DFT results

Within DFT-PBEsol, cubic Ba2IrZnO6 in Fm-3m ((001) plane strained biaxially by -2%) (remark: not the ground state) is found to have a net moment of 0.26 μB per atom.
tetragonal FeMn4 in I4/m (using the FeNi4 cell parameters) was studied in HISS (remark: doubtful: it relaxed to a cell whose proportions differ from the given one's by over 8%), where its net moment equals 3.62 μB per atom.
Within SCAN, cubic FeZn in Pm-3m is found to have a net moment of 1.38 μB per atom.
Within DFT-r2SCAN, monoclinic FeB2O4 in C2/c (remark: not the ground state) is found to have a net moment of 0.57 μB per atom.
tetragonal ordered Pt4NiZn0.5Hg0.5 in I4/mmm was studied in DFT-HSE06, where its net moment equals 0.30 μB per atom.
Within DFT (LDA), ilmenite-type ZnMnO3 is found to have a net moment of 0.60 μB per atom.
Within HSE12, tetragonal RuTiAl in I4mm (sheared by +2.25% between the [110] and [001] axes) is found to have a net moment of 0.33 μB per atom.
monoclinic MgMn3STe3 in C2 was studied in DFT (LDA), where its net moment equals 0.00 μB per atom.
Within DFT (LDA), tetragonal MgMnNi4Au2N2 in I4/mmm ((100) plane strained biaxially by -3%) (remark: not the ground state) is found to have a net moment of 0.35 μB per atom.
hexagonal nickel nitride in P-6m2 (using the Mn3N cell parameters) was studied in DFT-r2SCAN, where its net moment equals 0.17 μB per atom.
Ba2CrSbO6 in Fm-3m was studied in PBEsol+U, where its net moment equals 0.30 μB per atom.
Within DFT-PBEsol, tetragonal MnPtO4 in I4_1md is found to have a net moment of 0.00 μB per atom.